Ge (germanium) in Fd3̄m, ordered Al-for-Ge substitution (1 per 16 Ge sites), neutral Ge15Al cell of symmetry F-43m, in tension along [111], other stresses relaxed
functional: r2SCAN
minimum Ge–Ge distance at maximum stress among atoms that are neighbors in the unstrained crystal: 2.49 Å
d_max(Ge–Ge) at peak stress over the neighbour pairs of the undeformed lattice: 2.94 Å
shortest Ge–Al bond length at peak stress among bonds present in the unstrained crystal: 2.54 Å
length of the longest original Ge–Al bond at the stress maximum: 2.76 Å